Calculated properties

formula; symmetry; case; theory; remark; result
nickel monoaluminide; Pm-3m; stretched along [221], otherwise unconstrained; GGA-PBEsol; "the same calculation in r2SCAN missed its lab check; in r2SCAN an instability sets in before the peak"; theoretical tensile strength, taken at the first true-stress peak 23.0 GPa
amorphous Zn2SiO4; -; reaction Zn-O + CH3OH → Zn-OCH3 + H-O of one molecule with one Zn-O bond, at one 2.05 Å bond picked for a low transition state and for a low product, with the attacked Zn bonded to 4 O, and the leaving O to 1 Si and 2 Zn at angles of 121° and 122° to the bond, with the molecule beside it, before it reacts; r2SCAN+rVV10; "a learned potential made the glass; other bonds change too"; "QTAIM charge of the attacked Zn center 1.37 e; QTAIM charge of the leaving O atom -1.48 e; q_Bader(O of the molecule) -1.20 e; partial charge (Bader) on the transferred H 0.65 e"
beta-gallium oxide; C2/m; Ca-on-Ga substitution adjacent to a Sn-on-Ga substitution, charge +1, spin 1/2, on the Ga site with 6 O at a mean 2.00 Å and the Ga site with 6 O at a mean 2.00 Å, about C1 symmetry, nucleus: O with 2 Ga at 1.90 to 2.06 Å and 1 Ca at 2.30 Å, with the most spin; HSE; -; "principal component of A(¹⁷O) with the smallest absolute value 67.9 MHz; ¹⁷O principal hyperfine coupling constant (middle by magnitude) 71.0 MHz; ¹⁷O principal hyperfine coupling constant (largest in magnitude) -306 MHz; core-polarisation term of the isotropic ¹⁷O HFCC 106 MHz"
wurtzite AlN; P63mc; C on N's site next to Li on Al's site, charge 0, spin 1/2, about Cs symmetry, nucleus: Al with 4 N at 1.86 to 2.04 Å, 3.21 Å from the atom with the most spin, mean of 2 alike; PBEsol on HSE06 geometries; "this charge is never the stable one; the isotropic part lacks core polarization"; "isotropic component of the aluminum-27 hyperfine interaction 30.3 MHz; ²⁷Al dipolar hyperfine coupling b (A_∥ = a_iso + 2b) 3.46 MHz"
O-on-N substitution near the Si₃N₄/polar Al₀.₂₅Ga₀.₇₅N interfaces; -; in the Al₀.₂₅Ga₀.₇₅N layer, 4.1 Å from its metal-polar (0001) boundary with Si₃N₄ (interface 1); HISS; "one site in one model; the same calculation in HSE06 missed its lab check"; trap energy E_T − E_V for the +1/-1 transition, with respect to the Al₀.₂₅Ga₀.₇₅N valence band 4.38 eV
germanium dangling bond with two Si back-bonds and one Ge back-bond near the SiO₂/Si₀.₅Ge₀.₅(001) interface, Si₀.₅Ge₀.₅ relaxed; -; 0.5 Å into the Si0.5Ge0.5 from interface 2, total charge 0, reaction: Ge-H + HF → Ge-F + H2; RPBE; "one path at one site in one model; not checked against measurements"; forward activation energy 1.24 eV
a-In–Ga–Zn–O with cation ratio In:Ga:Zn = 1:2:1; -; O atom (bonded to 1 In and 2 Ga at 1.82 to 2.20 Å), melt-quench model no. 6, without defects; r²SCAN; "such values missed their lab check; a learned potential made the glass"; "¹⁷O quadrupolar coupling constant C_Q 4.08 MHz; quadrupolar asymmetry parameter η_Q 0.60"
ordered In₀.₂₅Al₀.₇₅P; P-43m; Li-on-In substitution, chemically ordered alloy; DD-RSH-CAM; a further charge may be stable; "highest stable defect charge state 0.00 e; q_min (lowest stable charge state) -2 e"
freestanding (001)-oriented ZrO₂ thin film 6 cation layers thick, cut from the ferroelectric orthorhombic Pca2_1 phase; -; polar axis along c, 1×2 supercell (53 Å²) with 2 OH⁻ adsorbed on the positive surface and 2 H⁺ on the negative surface, 1 Be substituting for Zr and 1 oxygen vacancy, dopants in the outermost cation layer of the positive polar surface; one-shot HSE06 on r2SCAN+rVV10 orbitals and geometries; "not checked against measurements; includes a lasting rearrangement of the host; sensitive to the arrangement of H; the k-mesh can miss a band edge"; "surface ionization energy at the positive end of the polarization 7.58 eV; IE of the P⁻ face 6.46 eV; depth of the conduction band minimum below the vacuum level of the positive polar face 2.41 eV; EA of the negatively polarized surface 1.30 eV; calculated E_g (counting any surface states) 5.2 eV"
amorphous indium zinc oxide with an atomic In:Zn ratio of 1:2; -; "In atom (neighbours O at 2.15, 2.18, 2.21, 2.24, 2.28 and 2.28 Å; nearest metal Zn at 3.00 Å), melt-quench model no. 5, without defects"; r²SCAN; "not checked against measurements; a learned potential made the glass"; In 1s binding energy shift in the initial-state approximation, relative to the In mean in the pristine film 0.02 eV
α-alumina; R-3c; C-on-O substitution adjacent to a Cu interstitial, in the q = -1 charge state; r²SCAN; such values missed their lab check; "ΔE_B(O 1s) relative to the perfect crystal (initial state, mean of 2 atoms 2.4 Å from the defect centre) -0.45 eV; ΔE_B(O 1s) relative to the perfect crystal (initial state, mean of 2 atoms 2.5 Å from the defect centre) -0.53 eV; O 1s E_B(defective) − E_B(pristine) in the initial-state picture for an atom 2.8 Å from the defect centre -0.77 eV; O 1s E_B(defective) − E_B(pristine) in the initial-state picture for an atom 2.9 Å from the defect centre -0.91 eV; O 1s E_B(defective) − E_B(pristine) in the initial-state picture for an atom 3.1 Å from the defect centre 0.08 eV; O 1s E_B(defective) − E_B(pristine) in the initial-state picture for an atom 3.4 Å from the defect centre -0.89 eV"
a shorted capacitor of polar (Pca21) Hf0.5Zr0.5O2 (001) between Ti-ended TiN(111) electrodes; -; 8 cation planes thick, ordered alloy, rock-salt TiN strained to fit the film, abrupt single-domain model, polarization counted from cubic fluorite, with Ta in place of all the outermost cations and 1/2 O added for each outermost cation at its top interface, at the top electrode; RPBE on r2SCAN+rVV10 geometries; "the same calculation in r2SCAN+rVV10 missed its lab check; includes any change in the interface's bonding"; change in electron Schottky barrier height on polarization reversal (P away from minus toward the electrode) 0.15 eV
wurtzite zinc oxide; P6₃mc; Tc-on-Zn substitution, charge +3, spin 1, about C3v symmetry, nucleus: O with 1 Tc at 1.98 Å and 3 Zn at 2.09 Å, 1.98 Å from the atom with the most spin; HSE; -; "isotropic part of the ¹⁷O hyperfine tensor -3.36 MHz; anisotropic ¹⁷O hyperfine coupling constant b (A∥ = a + 2b) 4.97 MHz; ¹⁷O nuclear quadrupole coupling e²Qq/h -2.68 MHz; electric field gradient asymmetry parameter 0.00; spin density integrated over the atom's Voronoi cell 0.109 electrons; local s-channel spin population (PAW-sphere projection) 0.001 electrons"
gaseous Ir(dmae)2; -; name: bis(2-dimethylaminoethoxo)iridium; binary-encounter-Bethe (BEB) theory on Hartree-Fock orbitals with an ωB97M-V threshold; "not checked against measurements; its ionization threshold is unsure"; total electron-impact ionization cross section at 8 eV 0.248 Å²
inward transport of H at the Si-terminated hexagonal MoSi₂(10-11) surface; -; H coverage 1.4 atoms/nm², from the most stable surface site to the most stable subsurface site up to 2.15 Å deep, tunneling neglected; r2SCAN+rVV10 + harmonic transition-state theory on rescaled rev-vdW-DF2 geometries and vibrations; not checked against measurements; "log₁₀(k/s⁻¹) at 200 °C 1.0; log₁₀(k/s⁻¹) at 300 °C 3.2; log₁₀(k/s⁻¹) at 400 °C 4.8"
bare Mo(110) slab; -; "surface Mo atom (bonded to 10 Mo, and to 2 C of the adsorbate; 0.1 Å above the adsorbate-free surface's top heavy atom; one of 2 alike) beside intact adsorbed (benzene)(1,3-cyclohexadiene)ruthenium, surface coverage 0.89 nm⁻²"; r2SCAN on r2SCAN+rVV10 geometries; partly dissociated, with a bond stretched by over 18%; "ground-state q_Bader(Mo) 0.24 e; Bader charge on Mo in the core-hole state, including the charge of the hole -0.23 e; difference between the highest and lowest initial-state Mo 3d5/2 shifts of like atoms 0.20 eV"
dehydrated amorphous SiO₂ with strained, exposed Si sites and 1.4 free OH/nm²; -; "F atom (in C4F6; bonded to C; F-C 1.36 Å; one of 4 alike) of reacted hexafluorobutadiene (inserted into a surface Si-O bond), surface coverage 0.69 nm⁻²"; r2SCAN ΔSCF on r2SCAN+rVV10 geometries; "not checked against measurements; one small patch, and a learned potential made the glass; the surface is metastable, as it has a lower form; other products may be lower"; "core-level F 1s binding-energy shift (relative to F bonded to C in gaseous C4F6, a weighted mean over 6 such atoms) -1.09 eV; initial-state part of the F 1s shift (relative to F bonded to C in gaseous C4F6, a weighted mean over 6 such atoms) -0.27 eV; final-state (screening) part of the F 1s shift (relative to F bonded to C in gaseous C4F6, a weighted mean over 6 such atoms) -0.82 eV"
gaseous ScCl3(thf); -; name: trichloro(tetrahydrofuran)scandium; ωB97M-V//ωB97X-D3(BJ); -; "Cl 3p character of the orbital vacated on vertical ionization 100 %; root-mean-square orbital radius r_rms of the electron removed by vertical ionization 2.5 Å"
amorphous indium gallium oxide with an atomic In:Ga ratio of 1:1; -; "O atom (bonded to 2 In and 1 Ga; 3.23 Å from the defect) at an O vacancy (charge +2; the missing O was bonded to 3 Ga; nearest metals Ga at 2.2 Å, Ga at 2.2 Å, Ga at 2.8 Å, Ga at 2.9 Å and Ga at 3.5 Å)"; r²SCAN; "not checked against measurements; a learned potential made the glass; without the cell's charged background, about 0.2 eV higher per unit of positive charge; with the core hole its sign may differ"; "O 1s binding energy shift in the initial-state approximation, relative to the O mean in the pristine film 0.32 eV; initial-state ΔBE(O 1s) vs. the same atom without the defect 0.07 eV"
La-doped polar orthorhombic ZrO₂ (Pca2₁) with La on 6.25% of cation sites and charge-compensating vacancies on 1.56% of O sites; -; (001) thin film, in-plane biaxial strain +1%, one Zr₃₀La₂O₆₃ quasirandom supercell, homogeneous ferroelectric switching with the path passing through the tetragonal polymorph; GGA-PBEsol; "the same calculation in r2SCAN+rVV10 missed its lab check; the tetragonal structure is distorted; real films switch at far lower fields"; "E_c,int from the path's maximum slope, forward direction 13.5 MV/cm; intrinsic E_c from the steepest slope of the path (backward) 8.4 MV/cm"
parallel bilayer of Sb2Te3 sliding from AbCaB CaBcA to AbCaB AbCaB stacking; -; atomic planes listed from the bottom, A/B/C for anions and a/b/c for cations; rev-vdW-DF2; "not checked against measurements; sensitive to the choice of valence shells"; "interlayer binding energy (in AbCaB CaBcA stacking) 23.47 meV/Å²; sliding barrier (out of AbCaB CaBcA stacking) 63.77 meV per unit cell; sliding barrier per area (out of AbCaB CaBcA stacking) 4.028 meV/Å²; sliding barrier (out of AbCaB AbCaB stacking) 13.93 meV per unit cell; peak interlayer shear stress (out of AbCaB CaBcA stacking) 735 MPa"
Si(100)-(2×1), with one OH and one H on each dimer, and every OH on the same side of the row; -; "O atom (in O2S; bonded to S, and to Si of the surface; one of 2 alike) of reacted SO2 (inserted into a surface Si-Si bond), coverage 0.85 per nm²"; r2SCAN on r2SCAN+rVV10 geometries; "the surface is metastable, as it has a lower form; other products may be lower"; "ground-state q_Bader(O) -1.38 e; Bader charge on O in the core-hole state, including the charge of the hole -0.82 e; adsorbate's uptake of Bader electrons in response to core ionisation (overstates the charge transfer) 0.30"
reaction Co(iPr-dad)2* → Co(CH3CH(CH3)NCHCNCH(CH3)CH3)(iPr-dad)* + H* on Co/Si-terminated CoSi(100) precovered with 1.9 N(CH3)2 per nm²; -; 1.56 nm² cell, iPr-dad: 1,4-diisopropyl-1,4-diazabutadiene; harmonic transition-state theory on RPBE//rev-vdW-DF2; "may be too fast, as any rise to the separated fragments isn't counted; the reactant is unbound in this method, so this means little"; "log10(k_f/s⁻¹) at 200 °C 13.0; log10(k_f/s⁻¹) at 300 °C 13.1; log10(k_f/s⁻¹) at 400 °C 13.1"
4H-silicon carbide; P6₃mc; Ge-on-Si substitution adjacent to a Ge-on-Si substitution, 4H polytype, 0 charge state, Si site with 4 C neighbors at 1.89–1.90 Å; r²SCAN; -; "atoms-in-molecules (AIM) charge of one carbon atom 1.2 Å from the defect's center -2.17 e; mean Bader charge on 4 C atoms at 2.5 Å from the defect centre -2.47 e; atoms-in-molecules (AIM) charge of one silicon atom 2.7 Å from the defect's center 2.78 e; mean Bader charge on 2 C atoms at 3.3 Å from the defect centre -2.48 e; mean Bader charge on 5 Si atoms at 4.1 Å from the defect centre 2.77 e; mean Bader charge on 2 Si atoms at 4.6 Å from the defect centre 2.78 e"
amorphous indium gallium oxide with an atomic In:Ga ratio of 1:2; -; In atom (bonded to 5 O at 2.01 to 2.26 Å), melt-quench model no. 4, without defects; HSE06 on r2SCAN geometries; "such values missed their lab check, which had only other elements; a learned potential made the glass"; quadrupole coupling constant C_Q of ¹¹⁵In -301 MHz
o-hafnium oxide; Pca2₁; Ti-on-Hf substitution adjacent to a H interstitial, charge -2, spin 1/2, about C1 symmetry, nucleus: Ti with 7 O at 2.08 to 2.47 Å, part of the defect and with the most spin; r2SCAN on HSE06 geometries; "transition-metal guests' couplings missed their lab check; much of the isotropic part may be the PAW potential's error; the electron may be partly the host's own; the orbital term is left out, and may be large; in a test radical the isotropic part was over 25% off the all-electron value"; isotropic part of the ⁴⁷Ti hyperfine tensor 26.4 MHz
W in place of one Ti atom 1.3 Å below the Si-terminated C49-TiSi2(021) surface; -; axes a < c < b; rev-vdW-DF2; "this method missed its lab check on pure metals; the real surface would probably be partly covered by its own adatoms"; "E_sub (W replacing Ti, solid W and Ti as references) 1.30 eV; energy of segregation from the corresponding site 4.5 Å deep to this site (negative if favorable) -0.25 eV"
EtSH adsorbed on GaN(10-10), with one OH on each top Ga and one H on each top N; -; associative (non-dissociative) adsorption at 1.01 nm⁻²; rev-vdW-DF2//r2SCAN+rVV10; not checked against measurements; binding energy to the surface (negative if bound) -0.43 eV
cubic gallium phosphide; -; Zn-on-Ga substitution adjacent to a H interstitial, charge -1, spin 1/2, about Cs symmetry, nucleus: P with 4 Ga at 2.36 to 2.38 Å, 2.38 Å from the atom with the most spin, mean of 2 alike; DD-PBE0 on HSE06 geometries; this charge is never the stable one; spin density integrated over the atom's Voronoi cell 0.037 electrons
HCO adsorbed on PF₃-precovered Ru(0001) with 2.9 PF₃ per nm²; -; surface cell area 1.02 nm²; RPBE//rev-vdW-DF2; "the same calculation in rev-vdW-DF2 missed its lab check on clean surfaces; an adsorbed state may be short-lived"; coverage-induced change in adsorption energy from the clean surface (positive if weaker) 0.09 eV
wurtzite Al₀.₆₇Sc₀.₃₃N (0001) film sandwiched between short-circuited IrO₂-terminated SrIrO₃(001) electrodes; -; 8 cation planes thick, ordered alloy with zigzag chains of the rarer cation, cubic perovskite SrIrO3 strained to fit the film, single domain, polarity named as it started, planes counted from the interface that the polarization points away from; r2SCAN+rVV10; "not checked against measurements; the electrode is strained by up to 5.1%; the film didn't stay uniform, so its phase and any polarization are only the starting ones; an electrode reconstructed; an interface reacted"; "out-of-plane polar cation–anion displacement δ_z in cation plane 7 0.46 Å; out-of-plane polar cation–anion displacement δ_z in cation plane 8 0.49 Å"
GaP (F-43m) with Te on 6.25% of the P sites (1.5×10²¹ cm⁻³); -; periodic array of neutral dopants, at the undoped r2SCAN lattice, no spin-orbit coupling; r²SCAN; not checked against measurements; "energy of the lowest split conduction-band-edge level in the doped crystal relative to the undoped edge -0.155 eV; spectral weight of the lowest level of the split conduction band edge 82 %; energy of the second-lowest split conduction-band-edge level in the doped crystal relative to the undoped edge 0.211 eV; unfolded spectral weight of the second-lowest component of the split conduction band minimum 15 %"